We ran rev-vdW-DF2 on SiH3 adsorbed on Ru/Si-terminated CsCl-type RuSi(110) precovered with 8.2 CH3 per nm² (0.97 nm² cell) (remark: the surface itself rearranges; the layer rearranges into a higher form than its reference, and a lower one may exist) and found that its d_min(Si–Ru), adsorbate Si to surface Ru is 2.39 angstrom, its shortest bond from adsorbate Si to surface Si is 2.90 angstrom, its d_min(H–Ru), adsorbate H to surface Ru is 1.70 angstrom and its longest Si-H bond length in the adsorbate is 1.71 angstrom.